DFT results

compound	space group	theory	result
AgMg16La2	R3m, #160	r2SCAN meta-GGA	worst-axis resistivity scaling figure of merit ρ0 × λ 28.5 ×10⁻¹⁶ Ω m²
InCd3La4	R-3m, #166	r2SCAN meta-GGA	worst-axis resistivity scaling figure of merit ρ0 × λ 21.2 ×10⁻¹⁶ Ω m²; transport spin polarization -14 %
IrTa8Ti2	C2/m, #12	r2SCAN meta-GGA	worst-axis resistivity scaling figure of merit ρ0 × λ 11.7 ×10⁻¹⁶ Ω m²
SnTl5Ca6	Cmmm, #65	r2SCAN meta-GGA	worst-axis resistivity scaling figure of merit ρ0 × λ 21.4 ×10⁻¹⁶ Ω m²
LaAu4Ge2	P42/mnm	r2SCAN meta-GGA	worst-axis resistivity scaling figure of merit ρ0 × λ 22.6 ×10⁻¹⁶ Ω m²
La2TiN3	C2/c	r2SCAN meta-GGA	worst-axis resistivity scaling figure of merit ρ0 × λ 56.1 ×10⁻¹⁶ Ω m²
Ba2Zn4AlGe3	P-4m2	r2SCAN meta-GGA	worst-axis resistivity scaling figure of merit ρ0 × λ 112 ×10⁻¹⁶ Ω m²
Al3PdY3Si2	P-62m, #189	r2SCAN meta-GGA	worst-axis resistivity scaling figure of merit ρ0 × λ 31.6 ×10⁻¹⁶ Ω m²